| Formula | System | Functional | Remark | Isotropic ¹³⁹La hyperfine coupling a [MHz] | Axial ¹³⁹La hyperfine coupling b (A∥ = a + 2b) [MHz] |
|---|---|---|---|---|---|
| A-type La2O3 | Al-vacancy pair (AlLa–VO), charge -1, spin 1/2, on the O site with 4 La at a mean 2.39 Å, about Cs symmetry, nucleus: La with 7 O at 2.37 to 2.81 Å, 3.91 Å from the atom with the most spin | DD-PBE0 on HSE06 geometries | hardly checked against measurements for such a metal; the orbital term is left out, and may be large; the isotropic part lacks core polarization | -7.85 | 2.65 |